Computed values

Cu5Mg (P-62m) by r2SCAN+D3(BJ) => cell volume per atom 12.1 Å³ per atom